Computed values

Formula, Symmetry, System, Method, Remark, Result
cubic CoSi, "P2_13, cubic", "isolated 1.1 nm thick (100) slab, 20 atomic planes, top and bottom both Co/Si-terminated, each 0.87 Å from the next Co/Si layer inward as cut, ordered overlayer of 5.2 H adatoms per nm² on the upper surface", RPBE on rescaled r2SCAN geometries, not checked against measurements, "surface binding energy per adsorbed H atom with respect to ½ H2 (negative if favourable, not ZPE-corrected) -0.06 eV"
"La-doped ferroelectric ZrO2 (Pca21, 6.25% cation substitution, 1.56% of O sites vacant for charge compensation) with dopants filling adjacent (001) cation planes one after another", -, "σ = 0, Zr30La2O63 simulation cell, monodomain, direction 1 = longest axis, direction 3 = +P defined from the fluorite structure", HSE06 hybrid DFT, not checked against measurements, piezoelectric coefficient e33 -1.48 C/m2; piezoelectric coefficient e31 -1.94 C/m2; piezoelectric coefficient e32 -2.07 C/m2; piezoelectric coefficient e15 -0.25 C/m2; piezoelectric coefficient e24 0.71 C/m2